{"formula": "F at a Σ = 19 (116)[1-10] symmetric tilt GB in body-centred cubic Mo", "case": "solute concentration at the boundary of 1 atom/0.61 nm²", "xc": "RPBE", "remark": "the same calculation in r2SCAN missed its lab check", "lowest segregation energy, referenced to a substitutional site in bulk Mo (negative values favour segregation) [eV]": -2.90}